First-principles data

Formula  System  Method  Remark  Result
dissociative electron capture by gaseous SnOF to give SnO⁻ and atomic fluorine  -  B2GP-PLYP-D3(BJ)//ωB97X-D3(BJ)  not checked against measurements  thermochemical threshold energy at 0 K 2.18 eV
product-complex minimum on the gas-phase potential energy surface for WF$_{6}$ + HOSiH$_{2}$OSiH$_{2}$OH → W(OSiH$_{2}$OSiH$_{2}$OH)F$_{5}$ + HF  singlet; path: proton relay through the neighboring OH; second reactant: a molecular model of a pair of neighbouring silanols; surface modeled: silica  PW6B95-D3(BJ)//ωB97X-D3(BJ)  not checked against measurements  enthalpy at 298 K relative to the separated reactants -57.9 kJ/mol
AlMeCl2 adsorbed on hydroxylated monoclinic ZrO2(-111), with 4.5 bridging OH per nm²  coverage 0.75 per nm², intact  r2SCAN+rVV10  a bond of the surface opens  shortest bond from adsorbate Cl to surface Zr 2.68 Å; shortest bond from adsorbate Al to surface O 1.83 Å; shortest hydrogen bond (O-H···Cl, from the surface's H to the acceptor) 2.40 Å; largest change in Al-Cl bond length on adsorption 0.255 Å; largest change in Al-C bond length on adsorption 0.047 Å; largest change in C-H bond length on adsorption 0.006 Å
amorphous Si$_{4}$O$_{5}$N$_{2}$ network  reaction Si-N + HF → Si-F + H-N of one molecule with one Si-N bond, on average for 3 bonds taken as representative  rev-vdW-DF2 on r2SCAN+rVV10 geometries  the same calculation in r2SCAN+rVV10 missed its lab check on reaction energies; a learned potential made the glass; at some sites the attacked bond doesn't fully break  reaction energy (from the free gas and the empty glass, negative if favourable) 0.22 eV